First-principles data

- Pb2SeTe(11-20) slab (space group #166), 6.7 Å thin film: DFT (PBE) (remark: doubtful: it includes the strain energy of another functional's geometry) surface energy γ 0.43 J m-2